amorphous In-Ga-Zn oxide (In:Ga:Zn = 2:1:2), O atom (bonded to 4 In; 3.62 Å from the defect) at an O vacancy (charge +2; the missing O was bonded to 2 In, 1 Ga and 1 Zn; nearest metals Zn at 2.0 Å, Ga at 2.4 Å, In at 2.4 Å, In at 2.4 Å and Zn at 3.2 Å) by HSE06 on r²SCAN geometries (remark: such values missed their lab check; a learned potential made the glass; includes a lasting rearrangement of the glass) → quadrupole coupling C_Q of ¹⁷O -0.73 MHz
BPSG oxide with atomic ratios B/Si = 3/14 and P/Si = 2/14 (simulation cell Si₂₈B₆P₄O₇₅), reaction P-O + H2 → P-H + H-O of one molecule with one P-O bond, at the top of the reaction barrier for one typical bond of 1.56 Å, first shell of 4 O around the attacked P and 1 P + 1 Si around the departing O, whose bond angle is 147° by r²SCAN+rVV10 (remark: the glass is a bond-switching model; the highest of 2 saddles; the H passes by way of another atom; a higher saddle may lie on the way) → Bader charge of the attacked P 3.69 e, Bader charge of the leaving O -1.60 e, Bader charge of the molecule's attacking H -0.42 e, Bader charge of the transferred H 0.44 e
wurtzite Al₀.₆₇Sc₀.₃₃N alloyed with Y at 16.7% of the cation sites, (0001)-oriented film at 0% biaxial strain, single Al₂₄Sc₁₆Y₈N₄₈ special quasirandom structure, monodomain by PBEsol (remark: not checked against measurements) → elastic constant C11 246 GPa, elastic constant C12 149 GPa, elastic constant C13 128 GPa, elastic constant C33 147 GPa, elastic constant C44 93 GPa
wurtzite Al0.67Sc0.33N with Y on 12.5% of the cation sites, stress-free, one quasi-random Al26Sc16Y6N48 cell, single domain by LDA (remark: not checked against measurements) → piezoelectric constant e33 3.19 C/m², piezoelectric constant e31 -0.88 C/m², piezoelectric constant e15 -0.25 C/m², piezoelectric constant e31,f of a clamped film -3.51 C/m²
β-N₄Si₃, Si_N–Vac_N, 3-fold Si-coordinated N site (mean distance 1.74 Å) and 3-fold Si-coordinated N site (mean distance 1.74 Å), total magnetic moment 1 μB for q = -1 and 0 μB for q = -2 by HSE06 + one-dimensional multiphonon theory (remark: one charge is never the lowest (negative U); depends on where the coupling is taken; such values missed their lab check badly, and real capture can be far faster) → direct multiphonon capture cross-section at 300 K (electron capture at charge -1) 8.1e-23 cm², direct multiphonon capture cross-section at 150 K (electron capture at charge -1) 5.3e-24 cm², direct multiphonon capture cross-section at 450 K (electron capture at charge -1) 5.2e-22 cm², direct multiphonon capture coefficient at 300 K (electron capture at charge -1) 1.1e-15 cm³/s, activation energy of the capture cross-section near 300 K (electron capture at charge -1) 0.11 eV
wurtzite ZnO (P63mc), vacancy of Zn next to interstitial H, charge 0, spin 1/2, about C1 symmetry, nucleus: O with 3 Zn at 2.00 to 2.01 Å, with the most spin by HSE06 → isotropic ¹⁷O hyperfine coupling a -53.1 MHz, axial ¹⁷O hyperfine coupling b (A∥ = a + 2b) -123 MHz, quadrupole coupling eQVzz/h of ¹⁷O -13.0 MHz, field-gradient asymmetry η 0.01, net spin on the atom (in its Voronoi cell) 0.837 electrons, net s spin on the atom (in its PAW sphere) 0.013 electrons
(CH)_Se in free-standing monolayer InSe by dielectric-dependent range-separated hybrid r²SCAN (remark: such values missed their lab check) → transition level above valence band (+1/0) 0.83 eV, transition level below conduction band (+1/0) 2.34 eV, transition level relative to the vacuum level (+1/0) -6.11 eV, transition level above valence band (0/-1) 1.21 eV, transition level below conduction band (0/-1) 1.96 eV, transition level relative to the vacuum level (0/-1) -5.73 eV
clean Ru(0001) surface, reaction NiCp2 → Ni(C5H5)* + C5H5* (NiCp2 = bis(cyclopentadienyl)nickel), in-plane cell area 1.01 nm², pressure of the gas 10 Pa by transition-state theory on optB88-vdW//r²SCAN+rVV10 (remark: r2SCAN+rVV10 missed its lab check on sticking probabilities; a higher saddle may lie on the way; crowded by its periodic images; the adsorbed molecule has a nearly broken bond; with estimated vibrations) → log10 of the rate constant of the reaction from the adsorbed state in s⁻¹ (250 °C) 10.2
an extra Rb atom in amorphous InGaZnO4, charge +1, mean over cells by r²SCAN (remark: a learned potential made the glass) → Bader charge of Rb (at the start of migration) 0.83 e, net spin moment (at the start of migration) 0 μB, distance from Rb to its nearest atom (at the start of migration) 2.58 Å, strain energy of the glass (at the start of migration) 1.09 eV
SiO₂ with an amorphous structure, reaction Si-O + HF → Si-F + H-O of one molecule with one Si-O bond, one scissile bond of 1.63 Å selected for a low-lying transition state, with 4 O around the target Si and 2 Si around the leaving O, whose other bond is at 125° to it by r²SCAN+rVV10 (remark: this method missed its lab check on reaction energies; a learned potential made the glass) → reaction energy (from the free gas and the empty glass, negative if favourable) -0.85 eV
single N dopant replacing a host atom 1.8 Å under the Cu(100) surface, relaxed N position: off-site by BEEF-vdW on rescaled rev-vdW-DF2 geometries (remark: the same calculation in rev-vdW-DF2 missed its lab check on pure metals) → substitution energy (N taken from gaseous NH3 minus 3/2 H2, Cu returned to solid Cu) 2.33 eV, segregation energy (from the like site 5.4 Å deep, negative if this site is favored) -1.24 eV
pristine Cu(111) compared to a-SiO₂ with a surface OH density of 4.1 per nm², initial uptake of isopropoxodimethylaluminium after the inhibitor acetylacetone (enol) (100 Pa; a layer with a one-molecule gap in each cell wherever it stays), precursor supplied at 10 Pa by transition-state theory on optB88-vdW//r²SCAN+rVV10 (no better than guessing on published processes) (remark: r2SCAN+rVV10 missed its lab check on sticking probabilities; first steps on ideal surfaces, not a film's selectivity; one patch of a glass that a learned potential made; the reference surface relaxed to a lower form; the slab has a lower form; this approach missed its lab check on selectivity; uptake on Cu(111) is rough; uptake on SiO2 may be too high) → log10 of the uptake rate on Cu(111) over that on SiO2 (150 °C) -0.1, log10 of the uptake rate on Cu(111) over that on SiO2 (250 °C) -0.6
bare α-Al2O3(0001), Cl atom (bonded to Ti, and to Al of the surface; Cl-Ti 2.66 Å, Cl-surface Al 2.21 Å; one of 2 alike) of intact adsorbed TiCl4, coverage 0.73 per nm² by PBEsol ΔSCF on r²SCAN+rVV10 geometries (remark: not checked against measurements; partly dissociated, with a bond stretched by over 18%) → core-level Cl 2p3/2 binding-energy shift (relative to Cl bonded to Ti in gaseous TiCl4) -1.83 eV
the aqueous cleavage of the Si-N bond of Si(NH2)3-NH2 (a cluster model of silicon nitride) by HF with H3O⁺, 3 further explicit waters, etchant at 1 mol/L, its parts already together, associative path by ωB97M-V/SMD//B3LYP-D4 (remark: this method missed its lab check; the change with temperature is unreliable; ωB97M-V's Si-N barriers are far below those from measured etch rates) → Gibbs energy barrier at 80 °C (largest rise from the reactants or any minimum reached first) 28.2 kJ/mol, log10 of the Eyring rate per bond in s⁻¹ (80 °C, 1 mol/L of preassociated etchant) 8.7
4H-CSi, Hᵢ, 4H polytype, charge 0, spin 1/2, about C3v symmetry, nucleus: C with 4 Si at 1.88 to 1.91 Å and 1 H at 2.09 Å, 2.09 Å from the atom with the most spin, mean of 3 alike by r²SCAN on HSE06 geometries (remark: this charge is never the stable one) → net spin on the atom (in its Voronoi cell) 0.040 electrons
amorphous InGaZnO_x (In/Ga/Zn molar ratio 4/1/1), Zn atom (bonded to 4 O; 3.73 Å from the defect) at an O vacancy (charge 0; the missing O was bonded to 1 In, 1 Ga and 2 Zn; nearest metals Ga at 1.6 Å, In at 1.7 Å, Zn at 2.4 Å, Zn at 2.5 Å and Zn at 3.5 Å) by LAK on r²SCAN geometries (remark: such values missed their lab check; a learned potential made the glass; the sign means little, as η is near 1) → quadrupole coupling C_Q of ⁶⁷Zn 21.7 MHz
a-InGaZnO₄ (cooling rate 3 K/ps), O atom (bonded to 1 Ga and 2 Zn; 2.95 Å from the defect) at an O vacancy holding one H (charge +1; as H on metal; the missing O was bonded to 3 In; nearest metals In at 2.1 Å, In at 2.1 Å, In at 2.2 Å, Zn at 2.9 Å and Ga at 3.4 Å) by r²SCAN (remark: not checked against measurements; a learned potential made the glass; without the cell's charged background, about 0.2 eV higher per unit of positive charge; with the core hole its sign may differ) → initial-state O 1s binding-energy shift (relative to its element's mean in the defect-free film) -0.03 eV, initial-state O 1s binding-energy shift (relative to the same atom without the defect) 0.26 eV
amorphous HfO₂ with 6.7 OH/nm², reaction O-H* + Hf(MeCp)2Me(OMe) → O-Hf(MeCp)2(OMe)* + CH4 (Hf(MeCp)2Me(OMe) = methoxo(methyl)bis(methylcyclopentadienyl)hafnium) at a full inhibitor layer of acetylacetone (enol) (bound by Hacac + OH* → C5H7O2* + H2O; 3.3 per nm²), in-plane cell area 1.19 nm², pressure of the gas 10 Pa by transition-state theory on r²SCAN+rVV10 (remark: not checked against measurements; a higher saddle may lie on the way; a spectator ligand has slipped on or left its metal; a surface atom is drawn up, over an unknown barrier; an unconfirmed saddle; one patch of a glass that a learned potential made; with estimated vibrations) → log10 of the prefactor of the reaction from the adsorbed state in s⁻¹ (250 °C) 10.1, log10 of the rate constant of the reaction from the adsorbed state in s⁻¹ (250 °C) -16.4
gas-phase DEA pathway of Ir(CO)₂(NO) with Ir(CO)(NO)⁻ as the ionic fragment and CO as the neutral fragment by r²SCAN-D4//ωB97X-D3(BJ) (remark: not checked against measurements) → thermochemical threshold energy at 0 K 0.19 eV
InSb, Zr_In by r²SCAN+rVV10 with HSE06 band edges + a hydrogenic model with r²SCAN's band mass (remark: an unsure finite-size correction; spin-orbit coupling matters here, and is left out; less sure for a partly filled d or f shell; this method missed its lab check) → transition level above valence band (+1/0) 0.36 eV, transition level below conduction band (+1/0) 0.00 eV
single Mo adatom at a close-packed step on Mo(110) with 50% Cu in the edge row, at every other site by transition-state theory on RPBE with r²SCAN+rVV10's prefactor (remark: the same calculation in r2SCAN+rVV10 missed its lab check on barriers; the adatom is metastable, as it's lower once it enters or rearranges the surface; the added element's arrangement is assumed) → rate per path of hopping on the terrace (25 °C) 53 s⁻¹, rate per path of hopping on the terrace (100 °C) 7100 s⁻¹, rate per path of hopping on the terrace (250 °C) 1.9e+06 s⁻¹, rate per path of hopping on the terrace (400 °C) 4.1e+07 s⁻¹
gaseous FeS2, name: iron disulfide by ωB97M-V//ωB97X-D3(BJ) → S 3p share of the extra electron's orbital in the relaxed anion 95 %, root-mean-square radius of the extra electron's orbital in the relaxed anion 1.5 Å
N at the coincidence interface of Ru(0001) with two sheets of graphene, one solute atom per 0.82 nm², matched at 13:16 surface cells, rotated by 13.9°, graphene strained by -1% and -1% by r²SCAN+rVV10 (remark: not checked against measurements; an idealized interface, with no sites tried inside the graphene) → segregation energy from an interstitial site in bulk Ru (negative if bound) (most stable site) -1.83 eV
clean NiSi(010) (Pnma setting, b the shortest axis), HfCl4 adsorbed on a full inhibitor layer of butanethiol (bound by BuSH → C4H9S* + H*; 4.4 per nm²), A = 1.13 nm² per cell by rev-vdW-DF2//r²SCAN+rVV10 (remark: not checked against measurements; the slab has a lower form) → molecular adsorption energy (negative if bound) -0.55 eV
wurtzite Ga0.75Sc0.25N with compensating vacancies on 2.08% of the cation sites and compensating vacancies on 2.08% of the N sites, stress-free, one quasi-random Ga35Sc12N47 cell, single domain by PBEsol (remark: not checked against measurements) → elastic constant C11 257 GPa, elastic constant C12 122 GPa, elastic constant C13 99 GPa, elastic constant C33 240 GPa, elastic constant C44 67 GPa
isolated TiO₂(001) slab of 6 cation layers cleaved from bulk anatase (I41/amd), bare surfaces by HSE06 on r²SCAN+rVV10 geometries (remark: not checked against measurements) → surface energy (mean of both faces) 1.1 J/m², magnitude of the difference between its faces' vacuum levels 0.00 eV
AlRu (Pm3̄m), under uniaxial tension along [221], all other stress components relaxed by PBEsol (remark: not checked against measurements; in r2SCAN an instability sets in before the peak) → engineering tensile strain at the peak stress 17.5 %
otherwise clean Ge(001)-2×1 in which the first atom's dimer partner is one As atom, reaction H* + H* → H2(g) (recombinative desorption) at neighbouring atoms of two dimers in one row (Ge-H and Ge-H), A = 2.56 nm² per surface cell by RPBE//r²SCAN+rVV10 (remark: r2SCAN+rVV10 missed its lab check on barriers) → activation barrier 1.38 eV, reverse barrier (from the adsorbed products) 0.59 eV
Si₂Ta(101̄0) slab (P6₄22), outer planes as cut: Ta/Si2/Si/Ta2 at depths of 0.0/0.7/1.3/2.1 Å by rev-vdW-DF2 (remark: not checked against measurements) → surface energy (at mid-range chemical potentials) 2.8 J/m², surface energy (Si-poor limit) 2.7 J/m², surface energy (Si-rich limit) 2.8 J/m²
gaseous trichloro(methyl)silane (SiMeCl3), C atom (bonded to 3 H and Si), isolated molecule by HSE06 ΔSCF on r²SCAN+rVV10 geometries → core-level C 1s binding energy (from the vacuum level, calibrated to one measured line) 290.93 eV, core-level C 1s binding-energy shift (relative to C bonded to 4 H in gaseous CH4) 0.09 eV
gas-phase electron-impact dissociative ionization RuCl₂(CO)₃ + e⁻ → Cl⁺ + RuCl(CO)₃ + 2e⁻ by B2GP-PLYP-D3(BJ)//ωB97X-D3(BJ) (remark: not checked against measurements) → thermochemical threshold energy at 0 K 15.91 eV
aqueous reaction of HCl with Si(NH₂)₂(OH)–NHSiH₃ (a molecular model of silicon nitride) to cleave the Si–N linkage, 3 extra explicit H2O, [preassociated etchant] = 1 M, associative alternative to the lowest-energy path found by DLPNO-CCSD(T)/CBS//B3LYP-D4 plus ωB97M-V/SMD solvation (remark: this method missed its lab check; ωB97M-V's Si-N barriers are far below those from measured etch rates) → Gibbs energy barrier at 25 °C (largest rise from the reactants or any minimum reached first) 111.6 kJ/mol